Calculated properties

With LDA, we obtain for L10 GaMn (110) (7.5 Å slab) a surface energy of 1.9 J m-2.